DFT results

When Cs3AuHF [P21/m] is calculated with r²SCAN+rVV10 shifted to the HSE06 gap, the c-axis refractive index at 589 nm is 1.91, the refractive index n at 589 nm for polarisation normal to (100) is 1.93 and the b-axis refractive index at 589 nm is 1.99. We ran r²SCAN+U shifted to the HSE06 gap on FeAmO3 [Pnma] and found that its index of refraction for a-polarized light (589 nm) is 2.40, its b-axis refractive index at 589 nm is 2.50 and its c-axis refractive index at 589 nm is 2.43. We ran r²SCAN+rVV10 shifted to the HSE06 gap on Ca3Al2Sb4 [C2/c] and found that its real part of the refractive index at 589 nm with the electric field 34° off the a axis is 3.93, its index of refraction at 589 nm for light polarized 32° from the c-axis is 4.25 and its b-axis refractive index at 589 nm is 4.32. When Rb2CaHf3O8 [R3m] is calculated with r²SCAN shifted to the HSE06 gap, the ordinary index n_o at 589 nm (E ⊥ c) is 1.84 and the c-axis refractive index at 589 nm is 1.71. We ran r²SCAN shifted to the HSE06 gap + SOC on Cs3Tl3PbBr8 [R-3m] and found that its ordinary index n_o at 589 nm (E ⊥ c) is 1.97 and its c-axis refractive index at 589 nm is 1.94. When Ba2BS6 [P21/c] is calculated with r²SCAN+rVV10 shifted to the HSE06 gap, the refractive index at 589 nm approximately along c* is 2.27, the real part of the refractive index at 589 nm with the electric field 8° off the a axis is 2.29 and the b-axis refractive index at 589 nm is 2.35. When Tl2PbBe2F8 [R-3m] is calculated with r²SCAN+rVV10 shifted to the HSE06 gap, the ordinary index n_o at 589 nm (E ⊥ c) is 1.80 and the c-axis refractive index at 589 nm is 1.77. We ran r²SCAN+rVV10 shifted to the HSE06 gap on C4H8N10O6 [P-1] and found that its refractive index at 589 nm for light polarized at 27° to b is 1.66, its real part of the refractive index at 589 nm with the electric field 32° off the a axis is 1.97 and its index of refraction at 589 nm for light polarized 20° from the c-axis is 2.06. When Nb4Ir5Sb5 [I-4] is calculated with r²SCAN shifted to the HSE06 gap, the ordinary index n_o at 589 nm (E ⊥ c) is 5.15 and the c-axis refractive index at 589 nm is 5.12. We ran r²SCAN+rVV10 shifted to the HSE06 gap on K2MgNpSe4 [P2/m] and found that its index of refraction at 589 nm for light polarized 31° from the c-axis is 2.28, its b-axis refractive index at 589 nm is 2.50 and its real part of the refractive index at 589 nm with the electric field 13° off the a axis is 2.55. When CaTeO4 [P2/c] is calculated with r²SCAN shifted to the HSE06 gap, the real part of the refractive index at 589 nm with the electric field 22° off the a axis is 1.86, the b-axis refractive index at 589 nm is 1.89 and the index of refraction at 589 nm for light polarized 26° from the c-axis is 1.93. When Dy3FeGaSe7 [P63] is calculated with r²SCAN shifted to the HSE06 gap, the ordinary index n_o at 589 nm (E ⊥ c) is 2.74 and the c-axis refractive index at 589 nm is 2.80. When CaSn3S4 [Pm] is calculated with r²SCAN+rVV10 shifted to the HSE06 gap, the real part of the refractive index at 589 nm with the electric field 27° off the a axis is 4.20, the index of refraction at 589 nm for light polarized 33° from the c-axis is 4.40 and the b-axis refractive index at 589 nm is 4.56. We ran r²SCAN+rVV10 shifted to the HSE06 gap on Cs3RbHg2Cl8 [P-3m1] and found that its ordinary index n_o at 589 nm (E ⊥ c) is 1.67 and its c-axis refractive index at 589 nm is 1.76. We ran r²SCAN+U shifted to the HSE06 gap on Ba3YFe2O9 [P3m1] and found that its ordinary index n_o at 589 nm (E ⊥ c) is 2.17 and its c-axis refractive index at 589 nm is 2.26. When Mg2TaMoO6 [R3] is calculated with r²SCAN+U shifted to the HSE06 gap, the ordinary index n_o at 589 nm (E ⊥ c) is 2.22 and the c-axis refractive index at 589 nm is 2.23.